Calculated properties

At the DFT-r2SCAN level, the nitrogen-silicon pair (N(O)–Si(La)) in hexagonal La₂O₃ (space group P-3m1) (0 charge state, on the oxygen site with 4 lanthanum neighbors between 2.37 and 2.45 Å) shows a net atomic charge from Bader analysis for one O atom 2.1 Å from the center of the defect of -1.52 e, an average Bader charge of 2 O atoms 2.2 Å from the defect center of -1.56 e, a net atomic charge from Bader analysis for one La atom 2.8 Å from the center of the defect of 2.05 e, an average Bader charge of 2 La atoms 3.1 Å from the defect center of 2.07 e, an average Bader charge of 2 O atoms 3.4 Å from the defect center of -1.40 e and a net atomic charge from Bader analysis for one O atom 3.5 Å from the center of the defect of -1.36 e. At the DFT-r2SCAN level, the sulfur-scandium pair (S(O)–Sc(Hf)) in monoclinic HfO₂ (+3 charge state, on the oxygen site with 3 hafnium neighbors between 2.04 and 2.14 Å) shows a net atomic charge from Bader analysis for one O atom 3.7 Å from the center of the defect of -1.34 e, a net atomic charge from Bader analysis for one Hf atom 3.8 Å from the center of the defect of 2.62 e and a net atomic charge from Bader analysis for one O atom 5.0 Å from the center of the defect of -1.32 e. At the r2SCAN on r2SCAN+rVV10 geometries level, a surface O atom (bonded to Si, and to Sb of the adsorbate; 0.4 Å below the adsorbate-free surface's top heavy atom) beside the adsorbed product of the step O-SbBr2* + H2O → O-SbBr(OH)* + HBr (earlier: SbBr3 binds at O-H and loses Br as HBr) on α-cristobalite SiO₂(101) with 4.9 Q³ silanols/nm² (coverage = 0.61/nm2) (remark: the product may have lower forms) shows a Bader effective charge of oxygen in the ground state of -1.46 e. At the r2SCAN on r2SCAN+rVV10 geometries level, an O atom (in ClOS; bonded to S, and to Zr of the surface) of reacted SOCl2 (split into ClOS (on O and Zr) and Cl (on Zr)) on bare (-111) surface of monoclinic ZrO₂ (coverage = 0.75/nm2) (remark: other products may be lower) shows a Bader effective charge of oxygen in the ground state of -1.26 e, an O Bader charge (core-hole state, incl. hole charge) of -0.76 e and an increase in the adsorbate's Bader electron population with the core hole (an overestimate of the charge transfer) of 0.31. At the r2SCAN on r2SCAN+rVV10 geometries level, a surface O atom (bonded to H and Ga, and to Al of the adsorbate; 0.1 Å below the adsorbate-free surface's top heavy atom; one of 2 alike) beside the adsorbed product of the step O-H* + AlMe3 → O-AlMe2* + CH4 on hydroxylated β-Ga₂O₃(010) at a terminal OH coverage of 5.8 nm⁻² and a bridging OH coverage of 5.8 nm⁻² (coverage = 0.73/nm2) (remark: the product may have lower forms) shows a Bader effective charge of oxygen in the ground state of -1.33 e, an O Bader charge (core-hole state, incl. hole charge) of -0.88 e and a range of initial-state O 1s core-level shifts among like atoms (max − min) of 0.19 eV.